Computed values

1. YBiH2O4 (Pm): GGA-PBEsol average Bi-site bond length (7 nearest neighbors) 2.442 Å